Task: estimate the optB88-vdW on rev-vdW-DF2 geometries result for an ordered monolayer of the carboxylic acid C19H38O2 (R-COOH → RCOO* + ½ H2, R = octadecyl) on (110) face of bare tungsten (coverage 4.72 molecules nm⁻², 1 per surface cell) (remark: this kind of calculation missed its lab check; such changes were mostly too negative; noisy by about 0.05 eV).
Answer: work function change upon coating -2.16 eV

Q: What does r2SCAN+rVV10 on rev-vdW-DF2 geometries give for an ordered monolayer of the carboxylic acid C12H24O2 (R-COOH → RCOO* + ½ H2, R = undecyl) on (100) face of bare copper (coverage 4.51 molecules nm⁻², 2 per surface cell) (remark: this kind of calculation missed its lab check; such changes were mostly too negative)?
A: The work function change upon coating is -0.79 eV.

Task: estimate the optB88-vdW on rev-vdW-DF2 geometries result for an ordered monolayer of the thiol C12H10S (R-SH → RS* + H*, R = biphenyl-4-yl, H* on a surface anion) on unmodified Cu2O (111) surface (coverage 3.23 molecules nm⁻², 1 per surface cell) (remark: this kind of calculation missed its lab check; such changes were mostly too negative; a non-stoichiometric surface may be more stable; includes a rearrangement of the surface).
Answer: change in work function after coating, taken as the vacuum-level step with band bending neglected -1.24 eV

Q: What does BEEF-vdW on rev-vdW-DF2 geometries give for an ordered monolayer of the thiol C2H6S (R-SH → RS* + H*, R = ethyl, H* on a surface anion) on clean anatase TiO2(101) surface (coverage 2.58 molecules nm⁻², 1 per surface cell) (remark: this kind of calculation missed its lab check; such changes were mostly too negative; protons moved, so the layer isn't quite the equation's product)?
A: The change in work function after coating, taken as the vacuum-level step with band bending neglected is -1.30 eV.